According to PBEsol at r2SCAN's lattice, interstitial H next to interstitial H in rhombohedral LaAlO3 in R-3c (charge +2, Ci symmetry, local vibrational mode: the 2nd highest of 5, shared by the defect's H and H) has a harmonic vibrational frequency of 3113 cm⁻¹.